With DFT-PBEsol, we obtain for monoclinic KGdSeS (P2/m, monoclinic) a calculated density of 4.691 g/cm^3, an average nearest-neighbor distance of 2.899 Å, a lattice constant a of 7.129 Å, a lattice parameter b of 4.117 Å, a c-axis length of 7.787 Å and an angle between the a and c axes of the conventional cell of 107.8 °.

Calculations on rhombohedral Cd3Sn4S3Se4 (R3m, rhombohedral) with DFT-r2SCAN yield a calculated density of 5.984 g/cm^3, an average nearest-neighbor distance of 2.859 Å, a lattice constant a of 4.098 Å, a c-axis length of 70.06 Å and an avg. NN distance at the Sn site (6 neighbors) of 2.960 Å.

Calculations on trigonal Ca3Al3Sn2NbO14 (P321, trigonal) with DFT-r2SCAN yield a calculated density of 4.264 g/cm^3, an average nearest-neighbor distance of 1.900 Å, a lattice constant a of 8.201 Å, a c-axis length of 5.052 Å and an avg. NN distance at the Sn site (4 neighbors) of 1.946 Å.

With DFT-r2SCAN, we obtain for Pt2GeSi2 (P63/mmc) a calculated density of 10.49 g/cm^3, an average nearest-neighbor distance of 2.464 Å, a lattice constant a of 3.959 Å, a c-axis length of 12.11 Å and an avg. NN distance at the Ge site (6 neighbors) of 2.682 Å.

Calculations on orthorhombic GaInPAs (P2221, orthorhombic) with DFT-HSE06 yield a calculated density of 4.982 g/cm^3 and an average nearest-neighbor distance of 2.460 Å.

Calculations on orthorhombic SbB2NAs2 (Imm2, orthorhombic) with DFT-r2SCAN yield a calculated density of 5.576 g/cm^3, an average nearest-neighbor distance of 1.956 Å, a lattice constant a of 2.878 Å, a lattice parameter b of 3.327 Å, a c-axis length of 19.11 Å and a d_avg (B site to first-shell neighbours) of 1.910 Å.

With DFT-r2SCAN, we obtain for TaMnC (P-62m) a calculated density of 13.21 g/cm^3, an average nearest-neighbor distance of 2.227 Å, a lattice constant a of 5.944 Å, a c-axis length of 3.056 Å and an avg. NN distance at the Ta site (11 neighbors) of 2.501 Å.

With DFT-r2SCAN, we obtain for K4Sn4As2SbP (Cm) a calculated density of 3.986 g/cm^3, an average nearest-neighbor distance of 2.918 Å, a lattice constant a of 26.69 Å, a lattice parameter b of 4.178 Å, a c-axis length of 7.244 Å and an angle between the a and c axes of the conventional cell of 105.6 °.

With DFT-r2SCAN, we obtain for monoclinic Ru3NiGe4 (Pm, monoclinic) a calculated density of 9.400 g/cm^3, an average nearest-neighbor distance of 2.440 Å, a lattice constant a of 5.822 Å, a lattice parameter b of 3.099 Å, a c-axis length of 6.389 Å and an angle between the a and c axes of the conventional cell of 90.05 °.

As measured, Pd5Si (monoclinic, P21) has a density of 10.76 g/cm³ (calculated from X-ray cell). Calculations on monoclinic Pd5Si (C2/m, monoclinic) with DFT-r2SCAN yield a calculated density of 10.60 g/cm^3, an average nearest-neighbor distance of 2.464 Å, a lattice constant a of 8.918 Å, a lattice parameter b of 4.208 Å, a c-axis length of 5.376 Å and an angle between the a and c axes of the conventional cell of 119.5 °.

With DFT-r2SCAN, we obtain for orthorhombic Hf2TaC2N (Imm2, orthorhombic) a calculated density of 13.58 g/cm^3, an average nearest-neighbor distance of 2.242 Å, a lattice constant a of 3.223 Å, a lattice parameter b of 4.519 Å, a c-axis length of 9.673 Å and an avg. NN distance at the Ta site (6 neighbors) of 2.261 Å.

With DFT-PBEsol, we obtain for rhombohedral Mg2Fe3Al (R-3m, rhombohedral) a calculated density of 4.776 g/cm^3, an average nearest-neighbor distance of 2.595 Å, a lattice constant a of 4.911 Å, a c-axis length of 12.14 Å and an avg. NN distance at the Al site (6 neighbors) of 2.471 Å.